{"compound": "F on N's site with added H near the interface of Al2O3 on GaN(0001)", "system": "distance from interface 1 0.4 Å, within GaN, (0001) Ga-face in contact with Al2O3", "method": "HISS", "remark": "one site in one model; includes a wider rearrangement of the stack; the same calculation in HSE06 missed its lab check", "E_t − E_v (+1/-1), GaN [eV]": 3.60}
{"compound": "H interstitial near Si3N4 on both polar faces of GaN", "system": "depth 2.7 Å in amorphous Si3N4 from interface 1 (Ga-polar (0001) GaN/a-Si3N4), q = +2: bonded to 1 N, q = -1: bonded to 1 Si", "method": "HISS", "remark": "one site in one model; a metastable level in HSE06; the H stays a proton, with its electrons on the stack's own atoms; its depth differs with its charge; the same calculation in HSE06 missed its lab check", "E_t − E_v (0/-1), GaN [eV]": 3.05}
{"compound": "•N≡Ga3 dangling bond with the N replaced by S, near the interface of SiO2 on polar-face GaN", "system": "distance from interface 2 1.1 Å, within GaN, (000-1) N-face in contact with SiO2", "method": "TASK", "remark": "one site in one model; one charge is only metastable; the carrier is trapped on other atoms nearby; the same calculation in HSE06 missed its lab check", "E_t − E_v (+2/+1), GaN [eV]": -1.19, "E_t − E_v (+1/0), GaN [eV]": -0.16}
{"compound": "missing N atom near the interface of a HfO2 film on GaN(0001)", "system": "depth 1.5 Å in GaN, interface 1 = Ga-polar (0001) GaN meeting HfO2, 4 Ga nearest neighbours", "method": "TASK", "remark": "one site in one model; the defect moves or rebonds away from this site; includes a wider rearrangement of the stack; not converged with the cell's size; the same calculation in HSE06 missed its lab check", "E_t − E_v (+3/+1), GaN [eV]": 1.14}
{"compound": "an N vacancy with added H near the interface of pseudomorphic Al0.25Ga0.75N on GaN(0001)", "system": "1.0 Å into the Al0.25Ga0.75N from interface 1, the Ga face, (0001), of GaN against Al0.25Ga0.75N", "method": "HISS", "remark": "one site in one model; the passivant doesn't stay bonded at the defect; the same calculation in HSE06 missed its lab check", "E_t − E_v (+2/0), GaN [eV]": 2.82}